Calculations on Ga₄As₃N in P4̄3m with r2SCAN meta-GGA (remark: doubtful) yield a density of states N(E) averaged over approximately E_F ± 0.4 eV of 0.070 states/eV per atom.

Calculations on a neutral W-on-Mo antisite in WMoSSe3 in P3m1 (24-atom cell, from the pure elements) with optB88-vdW (remark: doubtful: it includes the strain energy of another functional's geometry) yield an energy of formation of 0.14 eV.

Calculations on a neutral Te vacancy defect (next to 3 Bi) in a sheet of ordered BiSbSe₁.₅Te₁.₅ (20-atom simulation cell) with GGA-PBE (remark: doubtful) yield an ionization potential (IP) of 4.80 eV.

With DFT-LDA, we obtain for a (010)-oriented ordered GaP₀.₅As₀.₂₅Sb₀.₂₅ surface in Cm (slab thickness = 8.0 Å) (remark: doubtful: it includes the strain energy of another functional's geometry) a surface formation energy of 0.77 J/m².